First-principles data

the gas-phase dissociative ionization e⁻ + Ga(OH)3 → Ga(OH)2⁺ + OH + 2 e⁻ was studied in PBE0-D3(BJ)//ωB97X-D3(BJ) (remark: not checked against measurements), where its 0 K thermochemical threshold energy equals 11.97 eV.

A Zn atom (bonded to 4 O at 1.89 to 2.02 Å) in a-InGaZnO (In:Ga:Zn = 2:2:1) (pristine, quenched model 4) was studied in r²SCAN with semicore states (remark: such values missed their lab check; a learned potential made the glass), where its ⁶⁷Zn quadrupolar coupling constant C_Q equals -25.0 MHz.

A lithium-on-indium substitution (Li_In) in ZB InP (M_tot = 0 μ_B at q = 0, M_tot = 1 μ_B at q = -1) was studied in HSE06 (remark: the carrier changes its orbital on the way; one vibration describes it poorly; from an extrapolated curve; such barriers missed their lab check, and real ones can be far lower), where its hole capture barrier Eb (classical, CCD, initial charge state q = -1) equals 0.63 eV.

Within RPBE on rescaled r²SCAN geometries, interstitial Br in W (space group Im-3m) (under 1 bar each of HBr and H2, if no compound forms) (remark: not checked against measurements; the small cell strains the interstitial, raising its energy) is found to have a log₁₀ ceq (dissolved Br atoms per host atom, T = 100 °C) of -162.0, a log₁₀ ceq (dissolved Br atoms per host atom, T = 400 °C) of -91.9 and a log₁₀ ceq (dissolved Br atoms per host atom, T = 800 °C) of -59.3.

4H-SiC:As (P63mc, [As] = 3.0×10²¹ cm⁻³, 6.25% of Si sites) (ordered neutral k-site dopants, 4 C neighbors, undoped-host lattice (r2SCAN), site sym. 3m, w/o SOC) was studied in r2SCAN (remark: not checked against measurements; another form is close in energy, and other methods may prefer it), where its εF − εc for the undoped host with a jellium background at matched electron concentration equals 0.546 eV.

Tricarbonyl(trimethylenemethane)ruthenium adsorbed on a full inhibitor layer of acetic acid (bound by AcOH + OH* → C2H3O2* + H2O; 5.6 per nm²), less one molecule per cell, on Cu2O(100) model of the Cu native oxide, with 5.6 bridging OH sites per nm² (lateral cell area: 1.43 nm²) was studied in transition-state theory on optB88-vdW//r²SCAN+rVV10 (remark: not checked against measurements; with estimated vibrations), where its Arrhenius desorption activation energy of the intact molecule at 250 °C equals 0.75 eV, its log10(k_des/s⁻¹) for molecular desorption at 150 °C equals 8.6, its log10(k_des/s⁻¹) for molecular desorption at 250 °C equals 10.3 and its log10(k_des/s⁻¹) for molecular desorption at 350 °C equals 11.5.

The etch step (*Ge)SiCl3 + Cl(g) → *Ge• + SiCl4(g) (Cl• breaking the last Si-Ge back bond, from the Si side; once the site has reacted with 2 Cl2; Ge in place of three of the site's Si neighbours) on Si(100)-(2×1), with one Cl on each dimer atom (1.18 nm² cell) was studied in HSE06-D3(BJ)//r²SCAN+rVV10 (remark: this method missed its lab check on barriers; a lower path may exist; includes the strain of a crowded layer; semilocal DFT tends to lower or remove radicals' barriers), where its Ea from the adsorbed state equals 0.66 eV.

lone zirconium atom on a free-standing one-layer h-BN membrane with a 21.8° pentagon/heptagon tilt grain boundary of the B-B bonded type was studied in rev-vdW-DF2 on r²SCAN+rVV10 geometries (remark: not checked against measurements; assumes that the spin changes freely), where its ΔE‡ for downward passage through the sheet, relative to the landing site on the upper face equals 2.60 eV and its through-sheet diffusion barrier from below, starting at the landing site equals 3.20 eV.